| compound | symmetry | case | functional | surface energy [J/m²] |
|---|---|---|---|---|
| Sr2CaF6 | P-3m1, #164 | (10-11)-oriented surface | r2SCAN+rVV10 | 0.67 |